Calculated properties

We ran r2SCAN ΔSCF on the nearest metal to an H on metal at an O vacancy holding one H (charge -1; with two electrons trapped on metals) in amorphous Ga-Zn-O with Ga:Zn = 1:5 (remark: not checked against measurements; a learned potential made the glass; without the cell's charged background, about 0.2 eV higher per unit of positive charge; some sites may ionize in a larger cell; most sites are probably less stable than at charge +1) and found that its average Ga 2p chemical shift at 4 gallium sites from the mean gallium binding energy in the defect-free film is -0.06 eV, its lowest shift in Ga 2p core-electron binding energy (ΔCEBE) among 4 gallium sites, measured from the gallium mean in the defect-free film is -0.36 eV and its ΔBE(Ga 2p) relative to the Ga mean in the defect-free film (max of 4 Ga sites) is 0.48 eV.
We ran r2SCAN ΔSCF on a Ga atom (neighbours O at 1.81, 1.82, 1.82 and 1.85 Å; nearest metal Zn at 3.14 Å) in amorphous Ga-Zn-O with Ga:Zn = 2:1 (defect-free, quenched sample 5) (remark: not checked against measurements; a learned potential made the glass) and found that its XPS chemical shift ΔE_b of the Ga 2p level relative to its mean in the defect-free film is -0.27 eV.